Calculated properties

Ga₅BP₆ [Cm] / PBEsol / isotropic aggregate V_P: 6.546 km/s / transverse sound velocity v_t of the polycrystalline aggregate: 3.866 km/s / Debye temperature from elastic constants: 482.9 K
CSiO₄ [F4̄3m] / SevenNet-0 (machine-learned potential) / isotropic aggregate V_P: 11.63 km/s / transverse sound velocity v_t of the polycrystalline aggregate: 5.636 km/s / Debye temperature from elastic constants: 788.4 K
B2 LaMg [Pm3̄m] / MACE-MPA-0 (machine-learned potential) / isotropic aggregate V_P: 3.976 km/s / transverse sound velocity v_t of the polycrystalline aggregate: 2.289 km/s / Debye temperature from elastic constants: 240.5 K
ReO3-type AlF₃ / r2SCAN+SOC / isotropic aggregate V_P: 9.210 km/s / transverse sound velocity v_t of the polycrystalline aggregate: 5.335 km/s / Debye temperature from elastic constants: 778.9 K
Rb₂TaCl₆ (rubidium tantalum chloride) [Fm3̄m] / PET-OMat-S (machine-learned potential) / isotropic aggregate V_P: 2.381 km/s / transverse sound velocity v_t of the polycrystalline aggregate: 1.272 km/s / Debye temperature from elastic constants: 135.5 K
inverse perovskite InSc₃C / PET-MAD-S 1.6 (machine-learned potential) / isotropic aggregate V_P: 6.666 km/s / transverse sound velocity v_t of the polycrystalline aggregate: 4.193 km/s / Debye temperature from elastic constants: 517.6 K
Hf [Fm-3m] / MACE-MPA-0 (machine-learned potential) / isotropic aggregate V_P: 3.362 km/s / transverse sound velocity v_t of the polycrystalline aggregate: 1.511 km/s / Debye temperature from elastic constants: 180.4 K; vs experiment: Hf (P63/mmc): longitudinal speed of sound 3.84 km/s (polycrystal); Hf (hcp, P63/mmc): transverse speed of sound 2000 m/s; Hf (phase not stated): Debye temperature 252 K (mostly from low-temperature calorimetry)
rocksalt InN / BLYP / isotropic aggregate V_P: 5.546 km/s / transverse sound velocity v_t of the polycrystalline aggregate: 3.286 km/s / Debye temperature from elastic constants: 449.7 K; vs experiment: InN (P63mc): Debye temperature 674 K (300 K)
L12 NiAu3 [Pm-3m] / PBE / isotropic aggregate V_P: 3.224 km/s / transverse sound velocity v_t of the polycrystalline aggregate: 1.091 km/s / Debye temperature from elastic constants: 145.5 K
cubic perovskite SnPbO₃ [Pm3̄m] / PBE / isotropic aggregate V_P: 5.338 km/s / transverse sound velocity v_t of the polycrystalline aggregate: 3.003 km/s / Debye temperature from elastic constants: 412.2 K
GaAlSb₂ (gallium aluminum antimonide) [Ima2] / MACE-MPA-0 (machine-learned potential) / isotropic aggregate V_P: 4.261 km/s / transverse sound velocity v_t of the polycrystalline aggregate: 2.333 km/s / Debye temperature from elastic constants: 249.6 K
fcc Pd / EAM (force field) / isotropic aggregate V_P: 4.659 km/s / transverse sound velocity v_t of the polycrystalline aggregate: 2.029 km/s / Debye temperature from elastic constants: 278.3 K; vs experiment: longitudinal speed of sound 4.68 km/s, transverse speed of sound 2.005 km/s (cubic, 0 K), Debye temperature 274 K (bulk value)